Calculated properties

At the r2SCAN meta-GGA level, the (210) surface of AlIrF6 in P21/c shows a bond length of adsorbed CO of 1.134 Å.
At the r²SCAN+rVV10 level, CaSeSrTe in R3m, #160 shows a modulus of rigidity of 29 GPa and a Young's modulus E of 71 GPa.
At the r2SCAN meta-GGA level, C24CuZr28 in R-3, #148 (no spin) shows an E_form of -0.94 eV per atom.
According to r2SCAN meta-GGA, O6Pa2Sn in I4/mmm, #139 has a crystal density of 9.12 g/cm^3 and a cohesive energy per atom of 6.91 eV per atom.